{"formula": "a free-standing (010) film of 6 cation layers cut from monoclinic (P21/c) HfO2", "case": "with 1 NH3 taken up on each face per 26 Å² cell", "xc": "r2SCAN on r2SCAN+rVV10 geometries", "remark": "not checked against measurements; sensitive to the arrangement of H", "absolute electrostatic potential energy difference between the vacuum regions on either side of the slab [eV]": 0.01}
{"formula": "unsupported (110) nanosheet comprising 6 cationic layers of t-ZrO₂ (P42/nmc)", "case": "indexed on a 3.6 × 3.6 × 5.2 Å cell, with 4 H2O taken up on each face per 26 Å² cell", "xc": "r2SCAN on r2SCAN+rVV10 geometries", "remark": "not checked against measurements; some molecules are loosely bound and turn easily; sensitive to the arrangement of H", "absolute electrostatic potential energy difference between the vacuum regions on either side of the slab [eV]": 0.00}
{"formula": "isolated slab with 5 metal-atom layers built from bulk P21/c Hf₀.₅Zr₀.₅O₂ in the (1̄11) orientation", "case": "Hf and Zr in alternate planes, with 4 × (O replaced by NH) on each face per 44 Å² cell", "xc": "r2SCAN on r2SCAN+rVV10 geometries", "remark": "not checked against measurements; sensitive to the arrangement of H", "absolute electrostatic potential energy difference between the vacuum regions on either side of the slab [eV]": 0.43}